| compound | system | method | remark | binding energy to the surface (negative if bound) [eV] |
|---|---|---|---|---|
| H2O2 adsorbed on fluorinated monoclinic HfO2(001), with 7.6 bridging F per nm² | coverage 0.95 per nm², intact | HSE06-D3//r2SCAN+rVV10 | not checked against measurements; one of several forms of this termination; the surface is metastable, as it has a lower form | -1.29 |